| compound | symmetry | system | method | electronic density of states near the Fermi level (within about 0.4 eV) [states/eV per atom] |
|---|---|---|---|---|
| scandium phosphide Sc3P | Pnma | neutral V_Sc defect (14-fold site), 32-atom simulation cell | DFT (PBEsol) | 1.162 |